Calculated properties

When the reaction O-H* + SiH3Cl → O-SiH3* + HCl on a-HfO2 (6.7 OH/nm²) (surface cell area 1.19 nm²) is calculated with r²SCAN+rVV10 (remark: not checked against measurements; one patch of a glass that a learned potential made), the reaction energy from the separated reactants to the separated products, with the surface annealed is -0.30 eV.